DFT results

1. Mo(NH)(PF₃)₄* dissociation to Mo(PF₃)₄* + NH* on β-Mo₂N(001) (Mo/N termination): RPBE//rev-vdW-DF2 (remark: a bond is so stretched that an adsorbate may be little more than its pieces; further bonds break past the saddle) E$_{a}$ from the adsorbed reactant 0.43 eV
2. zinc blende GaP (space group F$\bar{4}$3m, cubic), point defect Si$_{P}$, total magnetic moment 1 μB for q = 0 and 0 μB for q = -1: DD-r2SCAN (remark: such values missed their lab check) effective phonon energy ħΩ in charge state 0, along the 0/-1 configuration coordinate 18 meV, lattice relaxation energy in charge state -1, starting from the relaxed structure of charge state 0 0.10 eV, Huang–Rhys factor S for relaxation in charge state -1 from the geometry of charge state 0 3.7, effective phonon energy ħΩ in charge state -1, along the 0/-1 configuration coordinate 25 meV, PL band width W(0 K) for electron capture by the 0 state 0.15 eV
3. Ni(dmap)2 adsorbed on Al/Ni-terminated NiAl(110) precovered with 21.9 Ni per nm², 1.64 nm² cell, dmap: 1-dimethylamino-2-propoxide: optB88-vdW//rev-vdW-DF2 (remark: the same calculation in rev-vdW-DF2 missed its lab check on clean surfaces; it binds differently on the clean surface) E$_{ads}$ − E$_{ads}$(clean surface), positive if weaker -0.69 eV
4. bare InAs(110), band of the symmetric Si-C stretch of CH3 bonded to Si (one mode per cell) at the reacting site after the step SiMe3(NMe2) → SiMe3* + NMe2*, 1.6 nm² cell: DFT-PBEsol (remark: not checked against measurements; the product may have lower forms) infrared band strength per cell for out-of-plane polarisation 3.4 km/mol